Simulation summary

Cu9Al2Ge [P4/mmm] by DFT-r2SCAN → interband ε<sub>2</sub> at 3 eV 9.5, interband ε<sub>2</sub> at 5 eV 6.8